First-principles data

Crystal  Space group  System  Theory  Result
CdHg2S3  Cmc2_1, No. 36  -  HSE06  calculated smallest direct band-gap energy Eg,dir 1.03 eV; calculated band gap including spin-orbit coupling 1.02 eV
NaAgGeO3  P212121  -  r2SCAN  ρ_calc 4.83 g/cc; energy above the convex hull of competing phases 55 meV/atom; E_coh per atom 4.13 eV/atom
BaK  R-3m, No. 166  -  r2SCAN  G-modulus 2 GPa; modulus of elasticity 6 GPa
SnAs3  R-3m  (0001) surface  RPBE  adsorption energy of atomic hydrogen at the GGA-RPBE level 0.493 eV; RPBE adsorption energy of CO -0.01 eV; H adsorption energy minus CO adsorption energy (RPBE) 0.50 eV
(321)-oriented Ga3Zr5 surface  I4/mcm, No. 140  -  r2SCAN  γ_surf 1.83 J/m²
Hf15O32Sn  P1, No. 1  -  r2SCAN  heat of formation -3.67 eV/atom
Bi16LuO48Sc15  R3, No. 146  -  r2SCANh  calculated band gap including spin-orbit coupling 3.90 eV; ρ_calc 7.42 g/cc; energy above the convex hull of competing phases 34 meV/atom
Sc3SbTe2  C2/m  -  r2SCAN+rVV10  particle elongation (Gibbs–Wulff construction) 1; degree of flatness of the equilibrium particle shape 1; Wulff area ratio A_{hkl}/A_total for the dominant form 67 %; weighted surface energy of the Wulff shape 0.57 J/m²; E_form (5 nm NP) -1.137 eV/atom; ECS sphericity 0.81
B16IrW15  C2, No. 5  -  r2SCAN  ρ_calc 15.65 g/cc; energy above the convex hull of competing phases 58 meV/atom; E_coh per atom 7.37 eV/atom; density of states at the Fermi level 0.34 per eV per atom
(121)-oriented orthorhombic O3PbSr surface  -  -  PBEsol  valence band maximum below the vacuum level 6.07 eV
CaLu2O4  Pnma  (001) surface  r2SCAN  γ_surf 1.09 J/m²
Al6Lu17O36Os  P1, No. 1  -  r2SCAN  heat of formation -3.54 eV/atom